DFT results

Formula	Space group	Case	Method	Remark	Result
PtRh₅	P4/mmm	-	TPSS	doubtful: it includes the strain energy of another functional's geometry	enthalpy of formation 0.0 eV/atom
Cu2ZnSnS2Te2	Fmm2	at 2 GPa	r²SCAN	without LO-TO splitting	top zone-centre optical mode 302 cm⁻¹
SrInF6	Fm-3m	-	GGA-PBEsol	-	V/N 22 Å3/atom
CaCuPtSi₂	I4̄m2	-1.2% isotropic strain within the (001) plane	rVV10	-	computed electronic band gap 0.0 eV
Hf3Ru3BP2	P-62m	-	PBEsol+DMFT	-	highest long-lived on-site d-electron moment in the paramagnetic (PM) phase 0.071 μB; maximum equal-time d-shell moment 1.495 μB; quasiparticle mass enhancement factor m*/m_b 1.091
In3Au6BiSb2	P1	-	mBEEF	doubtful: it includes the strain energy of another functional's geometry	formation energy referenced to the Pm phases of InAu₂Sb and InAu₂Bi -0.726 meV per atom
WTiN	P2/m	on the lattice of WMoN	rVV10	-	DOS within ~0.2 eV of E_F 0.643 states/eV per atom
Al₄N₃P	Cm	-	GGA-PBEsol	-	frequency of the lowest Γ-point optical mode (negative values denote imaginary frequencies) 145.2 cm⁻¹
AlGa₂N₄Sc	Amm2	[100] axis strained by +1.5%, remaining dimensions unchanged	r²SCAN	-	computed E_g (direct) 3.051 eV
magnesium gallium oxide	R3m	-	HSE06	-	computed E_g (direct) 4.366 eV
Nb2TiSiC4	P3m1	+3% shear strain between [1-100] and [0001]	LDA+SOC	-	DOS within ~0.2 eV of E_F 0.481 states/eV per atom
zirconium dialuminide	P6/mmm	-	PET-MAD-S 1.6 (machine-learned potential)	-	frequency of the lowest Γ-point optical mode (negative values denote imaginary frequencies) 139.9 cm⁻¹